Crystal  Symmetry  Method  Theoretical max. energy gap near EF [eV]  Theoretical E_LUMO − E_HOMO [eV]
triclinic Al2Ga4AsSb5  P1  CAM-B3LYP+SOC  2.530  2.530